Computed values

| Compound | System | Functional | Remark | Result |
|---|---|---|---|---|
| thermal ALD of ZrSi2 on Si-terminated ZrSi2(021) (axes c < a < b) from ZrCpCl3, then SiHCl3, then H2 | doses: 10 Pa for 2 s then 100 Pa for 10 s then 100 Pa for 10 s, with 5 s purges | a mean-field microkinetic model on optB88-vdW//rev-vdW-DF2 (worse than guessing on published processes) | this model missed its lab check; the model has no sink for the precursor's carbon, so any that stays limits growth; some by-products' volatility is assumed; saturation is unsure, as dense layers rebuild the surface; etching; that may be false, as this functional puts deposition too far uphill; the amount may depend on the film's assumed reach | net GPC (Si, 300 °C) -7.7 atoms/nm²; net GPC (Zr, 300 °C) -3.8 atoms/nm² |
| Ti(CH3)Cl3/SiH3Cl thermal ALD of Ti5Si3 (Ti(CH3)Cl3 dosed first) on Si/Ti-terminated Ti5Si3(0001) | doses: 10 Pa for 2 s then 100 Pa for 10 s, with 5 s purges | a mean-field microkinetic model on rev-vdW-DF2 (worse than guessing on published processes) | this model missed its lab check; growth from the precursor alone may be false; the model has no sink for the precursor's carbon, so any that stays limits growth; saturation is unsure, as dense layers rebuild the surface; no growth of Ti5Si3, with solid SiC favoured; that may be false, as this functional puts deposition too far uphill | net GPC (Si, 200 °C) 0.00 atoms/nm²; net GPC (Ti, 200 °C) 0.00 atoms/nm²; net GPC (Si, 300 °C) 0.00 atoms/nm²; net GPC (Ti, 300 °C) 0.00 atoms/nm²; net GPC (Si, 400 °C) 0.00 atoms/nm²; net GPC (Ti, 400 °C) 0.00 atoms/nm² |